| compound | space group | case | method | remark | result | lab value |
|---|---|---|---|---|---|---|
| HfTaAu | No. 129 | (100) facet, 5.1-Å-thick slab | r²SCAN | - | average nearest-neighbor distance 2.779 Å; height difference between the highest and lowest nuclei in the film 3.448 Å; minimum nearest-neighbour distance 2.730 Å | - |
| tetragonal CaTiO₃ perovskite | - | - | GGA-PBEsol | - | enthalpy of formation -3.24 eV per atom | CaTiO3 (orthorhombic perovskite, Pnma): formation enthalpy = -1660.6 kJ/mol (298 K) |
| Pt₄B | No. 166 | (0001) facet, 10.5-Å-thick slab | GGA-PBEsol | - | vacuum work function 5.53 eV | - |
| FeZnSnO₄ | No. 74 | neutral interstitial hydrogen atom (Hᵢ), 28-atom cell, μ_i = μ_i(pure element) | r2SCAN+rVV10 | doubtful: it includes the strain energy of another functional's geometry | formation energy E_f 1.38 eV | - |
| ZrNi₄In | No. 216 | - | r2SCAN+rVV10 | - | DOS within ~0.4 eV of E_F 0.791 states/eV per atom | - |
| stannite-type Cu₂ZnSnSe₄ | - | bismuth atom occupying a copper lattice site (Bi_Cu), substitution level 1/10 | HSE | - | calculated widest band gap in the vicinity of the Fermi level 0.530 eV; calculated energy separation between the highest filled and lowest empty states 0.000 eV | undoped Cu2ZnSnSe4 (kesterite): band gap = 1.0 eV (direct) |
| LaPd4Al | Cmmm | Sc substituting for La, 1 in 6 | HSE | - | substitution energy E_sub 1.06 eV | - |
| Al4PAs2Sb | I-4 | - | PBE0 | - | calculated E_gap 2.32 eV | - |
| In₂Al₂AsSb₃ | No. 1 | neutral arsenic antisite on the antimony site (As_Sb) (next to 3 Al and 1 In), 32-atom cell, μ_i = μ_i(pure element) | vdW-DF2 | doubtful: it includes the strain energy of another functional's geometry | formation energy E_f -0.82 eV | - |
| NbCoAl₅ | No. 123 | - | DFT-LDA | - | DOS within ~0.4 eV of E_F 0.511 states/eV per atom | - |
| monoclinic Ga₂S₃ | No. 9 | germanium atom occupying a sulfur lattice site (Ge_S) (site 1 of 3), substitution level 1/24 | r²SCAN | - | lattice parameter a 11.14 Å; cell parameter along the b axis 6.529 Å; c-axis length 7.135 Å; average nearest-neighbor distance at the 3-coordinate dopant site 2.427 Å; per-atom volume change ΔV/V_0 0.783 % | - |
| TiSn₄S₈Se₂ | No. 12 | - | TM | - | directional harmonic mean hole mass ⟨1/m_h*⟩⁻¹ 0.441 m₀ | - |
| Hf₃Ge₂ | No. 127 | indium atom occupying a hafnium lattice site (In_Hf) (4-fold site), substitution level 1/18 | r²SCAN | - | substitution energy E_sub 1.55 eV | - |
| PdAl4Si | I41/amd | (110) surface, 4.2 Å film | r2SCAN+SOC | - | vacuum work function 4.51 eV | - |
| Y5ScIn2N2 | I4/mmm | - | vdW-DF3-opt2 | - | DOS within ~0.4 eV of E_F 0.429 states/eV per atom | - |
| LaIrGe | - | (001) film, about 10 Å thick (on the ordered crystal's own axes), with Sc for the outermost La | MS1 | - | vacuum work function 4.16 eV | - |